{"compound": "Sc2HfGaC", "space_group": "P4/mmm", "method": "PET-OMAD-S (machine-learned potential)", "elastic stiffness c44 [GPa]": 71.91, "Voigt-Reuss-Hill Poisson ratio ν_VRH": 0.197, "polycrystalline longitudinal sound velocity [km/s]": 5.776, "transverse sound velocity v_t of the polycrystalline aggregate [km/s]": 3.548, "Θ_D (elastic) [K]": 451.9}
{"compound": "MgSnO3", "space_group": "C2/m", "method": "GW (G0W0 from r2SCAN)", "calculated direct gap E_g,dir [eV]": 4.563}
{"compound": "HfPdGe", "space_group": "F-43m", "method": "HSE", "calculated band gap E_g [eV]": 0.82}
{"compound": "Mn2FeSn", "space_group": "F-43m", "method": "GGA-PBEsol", "remark": "doubtful", "Θ_D (elastic) [K]": 425.8}
{"compound": "Cs2Mg2Si2O7", "space_group": "P-31m", "method": "PBE0", "calculated direct gap E_g,dir [eV]": 6.878}
{"compound": "PdAuCu2", "space_group": "R3m", "method": "r²SCAN", "volume [Å^3/atom]": 14.1}
{"compound": "AgCuAsO4", "space_group": "I-4", "method": "HSE", "remark": "doubtful: it relaxed to a cell whose proportions differ from the given one's by over 8%", "volume [Å^3/atom]": 14.5}
{"compound": "In4PAsSb2", "space_group": "Amm2", "method": "r²SCAN", "volume [Å^3/atom]": 31.0}
{"compound": "Al8PAs5Sb2", "space_group": "R3m", "method": "GGA-PBEsol", "volume [Å^3/atom]": 24.0}
{"compound": "LaHS2", "space_group": "P2_1/m", "method": "r²SCAN", "m_e* [m_0]": 2.16}
{"compound": "FePt5", "space_group": "Cmmm", "method": "PBEsol+SOC", "net magnetic moment μ [μ_B/atom]": 0.74}
{"compound": "HfRuAl2", "space_group": "F-43m", "method": "GGA-PBEsol", "formation energy [eV/atom]": -0.49}
{"compound": "MgCd3Zn2Se6", "space_group": "P3m1", "system": "+1.6% (11-20) biaxial strain", "method": "GGA-PBEsol", "wavenumber of the lowest-lying optical phonon at the Brillouin zone centre (negative if imaginary) [cm^-1]": 22.52}
{"compound": "ZrGe2O6", "space_group": "P-31m", "method": "r2SCAN+D3(BJ)-ATM", "static dielectric constant": 20.1}
{"compound": "Si2SnGe", "space_group": "Cc", "system": "+2% axial strain along [001] at fixed cross-section", "method": "MS-PBEl", "energy difference ΔE with respect to the unstrained lattice [meV per atom]": 4.216, "applied uniaxial stress (σ > 0 for tension) [GPa]": 2.917}
{"compound": "CsKNaSb", "space_group": "P-3m1", "system": "-1.5% axial strain in the [11-20] direction", "method": "rSCAN", "calculated band gap E_g [eV]": 0.73}